First-principles data

Crystal  Case  Theory  Remark  ¹⁷O quadrupole coupling C_Q (eQV_zz/h) [MHz]  Asymmetry parameter η of the electric field gradient tensor
a-InGaZnO₄ (cooling rate 3 K/ps)  O atom (bonded to 1 In, 1 Ga and 1 Zn; 2.91 Å from the defect) at an O vacancy (charge +2; the missing O was bonded to 1 In, 1 Ga and 2 Zn; nearest metals Zn at 2.1 Å, Zn at 2.3 Å, In at 2.5 Å, Zn at 3.0 Å and Ga at 3.1 Å)  DFT-r2SCAN  such values missed their lab check; a learned potential made the glass; includes a lasting rearrangement of the glass  5.61  0.42